SiGeO4 in P2_1, No. 4, 2 + 2 superlattice by DFT-HSE06 -> effective mass of electrons 0.55 mₑ
CdNb2Zr in P4_2/mmc, No. 131 by SevenNet-l3i5 (machine-learned potential) -> arithmetic mean of the Voigt and Reuss shear moduli 33.97 GPa, E_Hill 94.51 GPa, elastic stiffness coefficient c11 245.0 GPa, elastic stiffness coefficient c12 119.0 GPa, elastic stiffness coefficient c13 112.7 GPa, elastic stiffness coefficient c33 158.7 GPa
Co8RhIr in P2_1/m, No. 11, 2 + 2 superlattice by DFT-PBEsol -> mass density 11.38 g/cm^3, average distance from each atom to its closest neighbor 2.439 angstrom, cell parameter a 6.134 angstrom, lattice parameter b 2.543 angstrom, c-axis lattice parameter 14.53 angstrom, β (conventional cell) 99.17 deg
TlRbLi2TeSe in Pm, 4 + 4 superlattice by MACE-MPA-0 (machine-learned potential) -> mean atomic volume 29.2 Å³/atom
PtCuCr6 in Pm-3, No. 200, 1 + 1 superlattice by DFT-PBEsol -> average DOS within approximately ±0.4 eV of the Fermi level 1.225 states/eV per atom
AlLaTeSe in Pm, No. 6, 1 + 1 superlattice by vdW-DF-C09 -> mean atomic volume 27.0 Å³/atom
Cs2Au2TeSe in Amm2, 1 + 1 superlattice by PET-OMAD-S (machine-learned potential) -> formation energy from the elements -0.65 eV per atom
Mo2VTiSe4Te4 in P3m1, No. 156, 1 + 1 superlattice by DFT-HSE06 -> net magnetization 0.09 μB/atom
GaHg2CuSe2S2 in Fmm2, No. 42, 1 + 1 superlattice by DFT-r2SCAN -> formation energy from the elements -0.41 eV per atom
MoCrP2 in P-6m2, No. 187, 2 + 2 superlattice by DFT-r2SCAN -> formation energy from the elements -0.52 eV per atom
Ca2SiGeO6 in Fm-3m, No. 225, 1 + 1 superlattice by DFT-HSE06 -> calculated band gap 4.10 eV
PbSnCa2AsP in P4mm, No. 99, 1 + 1 superlattice by DFT (LDA) -> average DOS within approximately ±0.4 eV of the Fermi level 0.246 states/eV per atom, arithmetic mean of the Voigt and Reuss shear moduli 28.93 GPa, E_Hill 72.70 GPa, elastic stiffness coefficient c11 87.47 GPa, elastic stiffness coefficient c12 53.79 GPa, elastic stiffness coefficient c13 16.84 GPa
Sn3Ge3S2Se2Te2 in Pmn21, 2 + 2 superlattice by DFT-r2SCAN -> formation energy from the elements -0.21 eV per atom
WRuO4 in Cmmm, No. 65, 1 + 1 superlattice by DFT-HSE06 -> calculated band gap 0.00 eV
GaAlMgSe4 in P222, No. 16, 3 + 3 superlattice by DFT-HSE06 (remark: doubtful) -> orientationally averaged effective hole mass (harmonic average) 0.905 mₑ
Ti2PSe2, isolated sheet by r2SCAN+D3(BJ) -> formation energy from the elements -1.24 eV per atom
Cu2SnIn in P-6m2, No. 187, 1 + 1 superlattice by DFT-HSE06 -> mean atomic volume 18.8 Å³/atom
Zn2CdMgSe4 in Pmm2, No. 25 by MN15 -> calculated band gap 3.34 eV
Ba2SrMgSe2S2 in P2/m, 2 + 2 superlattice by BEEF-vdW -> effective mass of electrons 0.47 mₑ
ZrKO3 in C2/m, No. 12 by LAK (remark: doubtful: it includes the strain energy of another functional's geometry) -> formation energy from the elements -2.82 eV per atom
ZrTaNbN in P21/m, 2 + 2 superlattice by DFT-PBEsol -> mean atomic volume 15.0 Å³/atom
CaPd2SnSi in I4mm by optB88-vdW -> average DOS within approximately ±0.4 eV of the Fermi level 0.508 states/eV per atom
ScTiCuAl3 in P-6m2, 2 + 2 superlattice by DFT-r2SCAN -> formation energy from the elements -0.41 eV per atom
Ag2Ca2SrBa in C2/m, No. 12, 2 + 2 superlattice by optPBE-vdW -> average DOS within approximately ±0.4 eV of the Fermi level 0.930 states/eV per atom